Computed values

DFT-PBE predicts that VMnFeSi [F-43m] has a net spin moment of 0.00 μB per atom.

DFT-r2SCAN predicts that monoclinic CsCuSe₄ [P2₁] has a high-frequency dielectric constant ε∞ (r2SCAN) of 6.51.